OFR2 run on ZrHf₃S₅Te₃ (No. 156), bismuth at the tellurium position (BiTe) (site 3 of 3), 1 in 12 finished: density of states within about 0.4 eV of the Fermi energy = 0.236 states/eV per atom
TASK run on Al2SnTe (I-42d) finished: directional harmonic mean hole mass ⟨1/m_h*⟩⁻¹ = 0.527 m0
LDA run on hexagonal Ga₂S₃ (No. 169), cadmium at the gallium position (CdGa) (site 2 of 2), 1 in 12 (remark: doubtful: it includes the strain energy of another functional's geometry) finished: substitution energy E_sub = 1.42 eV
PET-OMat-S (machine-learned potential) run on HgCd₂Se₂Te (No. 8) (remark: without LO-TO splitting) finished: highest optical phonon frequency at Γ = 171 cm⁻¹
PBEsol run on ThLa₂CaN₄ (100) surface (No. 139), 5.1 Å film finished: specific surface energy = 0.60 J m⁻²
r²SCAN+D3(BJ) run on LaF₃ (No. 176), zirconium at the lanthanum position (ZrLa), 1 in 12 finished: total spin magnetic moment of the cell = 1 Bohr magnetons, largest local magnetic moment (spin contribution) = 0.560 Bohr magnetons
PBEsol run on PtNb₇ (No. 166), palladium at the platinum position (PdPt), 1 in 4 finished: substitution energy E_sub = 0.89 eV
MS-B86bl run on V₃SiC (No. 63), phosphorus at the carbon position (P_C), 1 in 6 (remark: doubtful: it includes the strain energy of another functional's geometry) finished: substitution energy E_sub = 1.75 eV
PBEsol run on IrNb (001) surface (No. 11), 9.8 Å film finished: ⟨d_NN⟩ = 2.685 Å, film thickness (nucleus to nucleus) = 7.637 Å, shortest interatomic contact = 2.671 Å
SCAN+rVV10 run on ordered In₀.₆Ga₀.₄N (No. 8), silicon at the nitrogen position (SiN) (site 2 of 5), 1 in 15 (remark: doubtful: it includes the strain energy of another functional's geometry) finished: substitution energy E_sub = 3.90 eV
r2SCAN run on Ga₉Zr₂Y (No. 123) (remark: doubtful) finished: density of states within about 0.4 eV of the Fermi energy = 0.363 states/eV per atom
LDA run on Zr₂S₃ (No. 163), tantalum at the zirconium position (TaZr) (site 2 of 3), 1 in 16 (remark: doubtful: it includes the strain energy of another functional's geometry) finished: substitution energy E_sub = 1.81 eV